## Ru(10-10) with subsurface interstitial O, least strongly bound atom of the O adlayer (10.1 nm⁻², 7 per cell), lowest-energy site at a depth of 2.15 to 4.3 Å, other adatoms remaining on the surface
RPBE on rescaled rev-vdW-DF2 geometries results
remark: the same calculation in rev-vdW-DF2 missed its lab check on pure metals; metastable, as a structure with another adatom moved lies lower
energy relative to O on the surface: 3.04 eV

## O occupying an interstitial site under the Si-terminated (021) face of C49-TiSi2, axes a < c < b, the most weakly bound atom of an adsorbed layer of 9.8 O atoms/nm² (8 per cell), with the others left on the surface, most stable site up to 2.37 Å deep
r2SCAN+rVV10 on rescaled rev-vdW-DF2 geometries results
remark: the same calculation in rev-vdW-DF2 missed its lab check on pure metals; the real surface would probably be partly covered by its own adatoms; the layer reconstructs the surface, and other reconstructions may be lower; a whole plane shifted sideways, so it may depend on the slab's size; metastable, as a structure with another adatom moved lies over 1 eV lower
energy relative to O on the surface: 0.58 eV